Simulation summary

(111)-oriented cubic LaB6 surface [Pm-3m], t_film = 7.2 Å by LDA (remark: doubtful) → DOS within ~0.2 eV of EF 0.113 states/eV per atom
trigonal ordered Ta0.5Nb0.5N [P-3m1], neutral interstitial boron, 32-atom cell, μi = μi(pure element) by GGA-PBEsol → energy of formation 4.7 eV
tetragonal Nb4SiCN2 [I4/mmm] by GGA-PBE → DOS within ~0.4 eV of EF 0.539 states/eV per atom
rhombohedral ordered Ge0.5Si0.5CrTe3 [R3] by r²SCAN → theoretical energy band gap 0.4 eV